Calculated properties

SiGeO4 (P-421m) was studied in HSE06@PBE, where its calculated Eg equals 4.55 eV.

monoclinic hafnia was studied in DFT (PBEsol), where its calculated Eg equals 3.90 eV. In experiments on it, the band gap is 5.7 eV (monoclinic).

Within DFT-LDA, SnSi₃C₄ (112̄0) (No. 156) (8.1-Å-thick slab) is found to have a calculated Eg of 0.19 eV.

Within rSCAN, Pt₂GeSi (No. 31) is found to have a calculated Eg of 0.00 eV.

Within HSE06 hybrid DFT, Mg₆Zn₃CdO₁₀ (No. 6) is found to have a calculated Eg of 3.96 eV.

Within r2SCAN meta-GGA, Ca₄TeSe₃ (No. 221) is found to have a calculated Eg of 2.27 eV.

Na₃HF₂ (No. 12) was studied in HSE06@PBE, where its calculated Eg equals 5.34 eV.

Within DFT (PBE), HfWTe₈ (100) (No. 89) (19.8-Å-thick slab) is found to have a calculated Eg of 0.00 eV.